Calculated properties

optPBE-vdW run on La₂Rh(112̄0) surface (space group R3̄m), 6.4 Å film finished: D(E) averaged from about 0.2 eV below to about 0.2 eV above EF = 1.142 states/eV per atom
r2SCAN+SOC run on AuIn2Sn2Sb (space group R-3m) finished: D(E) averaged from about 0.2 eV below to about 0.2 eV above EF = 0.380 states/eV per atom
HSE12s run on HfNbTi₃C₅ (space group I4mm) finished: D(E) averaged from about 0.2 eV below to about 0.2 eV above EF = 0.164 states/eV per atom
GAM run on copper germanide(311) surface (space group Pm3̄m), 5.5 Å film finished: D(E) averaged from about 0.2 eV below to about 0.2 eV above EF = 0.323 states/eV per atom
EV93 run on ZrTi3N4 (space group I4/mmm), (100) surface, 10.8 Å film finished: D(E) averaged from about 0.2 eV below to about 0.2 eV above EF = 0.438 states/eV per atom
r2SCAN meta-GGA run on SrRh2Sn2 (space group P4/nmm), (100) surface, 6.8 Å film finished: D(E) averaged from about 0.2 eV below to about 0.2 eV above EF = 0.594 states/eV per atom
DFT (PBEsol) run on SrIrNiSb₂ (space group P4/nmm) finished: D(E) averaged from about 0.2 eV below to about 0.2 eV above EF = 0.520 states/eV per atom
HISS run on LaYPt₂(010) surface (space group Amm2), 3.8 Å film finished: D(E) averaged from about 0.2 eV below to about 0.2 eV above EF = 0.516 states/eV per atom
r2SCAN meta-GGA run on CoCu₂Al₃(112̄0) surface (space group P3m1), 6.8 Å film finished: D(E) averaged from about 0.2 eV below to about 0.2 eV above EF = 0.424 states/eV per atom, largest on-site spin moment = 1.656 μ_B
r2SCAN+SOC run on RuRh₂Pd(112̄0) surface (space group R3̄m), 5.4 Å film finished: D(E) averaged from about 0.2 eV below to about 0.2 eV above EF = 1.454 states/eV per atom
r2SCAN+rVV10 run on Fe₅Rh(100) surface (space group C2/m), 8.6 Å film finished: D(E) averaged from about 0.2 eV below to about 0.2 eV above EF = 0.585 states/eV per atom, spin polarisation of the electronic states near the Fermi level = -56.78 %, largest on-site spin moment = 3.283 μ_B
DFT (PBEsol) run on GdPdSb, film with its surfaces parallel to the (101̄0) planes, about 8 Å thick, with Ni for the outermost Pd finished: D(E) averaged from about 0.2 eV below to about 0.2 eV above EF = 0.334 states/eV per atom, spin polarisation of the electronic states near the Fermi level = 14.94 %, largest on-site spin moment = 6.963 μ_B
DFT (PBEsol) run on ErTiSi(100) surface (space group P4/nmm), 4.0 Å film finished: D(E) averaged from about 0.2 eV below to about 0.2 eV above EF = 3.294 states/eV per atom, spin polarisation of the electronic states near the Fermi level = -61.57 %, largest on-site spin moment = 2.453 μ_B
optB86b-vdW run on MgRuNiGa(110) surface (space group F4̄3m), 6.3 Å film finished: D(E) averaged from about 0.2 eV below to about 0.2 eV above EF = 0.882 states/eV per atom
r2SCAN meta-GGA run on CrCo5 (space group C2/m) finished: D(E) averaged from about 0.2 eV below to about 0.2 eV above EF = 0.804 states/eV per atom, spin polarisation of the electronic states near the Fermi level = -26.44 %, largest on-site spin moment = 1.827 μ_B
DFT-LDA run on WCo₂Al(110) surface (space group P4/mmm), 7.6 Å film finished: D(E) averaged from about 0.2 eV below to about 0.2 eV above EF = 0.968 states/eV per atom
HISS run on Ti5In2Sn (space group I4/mmm), (100) surface, 8.3 Å film finished: D(E) averaged from about 0.2 eV below to about 0.2 eV above EF = 0.600 states/eV per atom
DFT (PBEsol) run on Y₄Ag₃Zn(110) surface (space group P4/mmm), 12.6 Å film finished: D(E) averaged from about 0.2 eV below to about 0.2 eV above EF = 0.894 states/eV per atom
DFT-LDA run on Sc₃O(101̄0) surface (space group R3̄c), 4.8 Å film finished: D(E) averaged from about 0.2 eV below to about 0.2 eV above EF = 1.416 states/eV per atom
HISS run on Fe₄ZnGa(110) surface (space group C2/m), 3.5 Å film finished: D(E) averaged from about 0.2 eV below to about 0.2 eV above EF = 0.294 states/eV per atom, spin polarisation of the electronic states near the Fermi level = 29.43 %
HSE06 hybrid DFT run on TiNiAg(110) surface (space group I4mm), 11.2 Å film finished: D(E) averaged from about 0.2 eV below to about 0.2 eV above EF = 0.424 states/eV per atom
r2SCAN meta-GGA run on MnRhNiGa(110) surface (space group F4̄3m), 4.2 Å film finished: D(E) averaged from about 0.2 eV below to about 0.2 eV above EF = 0.511 states/eV per atom, spin polarisation of the electronic states near the Fermi level = -12.55 %, largest on-site spin moment = 4.163 μ_B
DFT-LDA run on SnGe₃(112̄0) surface (space group R3̄), 15.5 Å film finished: D(E) averaged from about 0.2 eV below to about 0.2 eV above EF = 0.328 states/eV per atom
HSEsol run on Hf6ZrTi2 (space group P6/mmm), (11-20) surface, 9.7 Å film finished: D(E) averaged from about 0.2 eV below to about 0.2 eV above EF = 0.929 states/eV per atom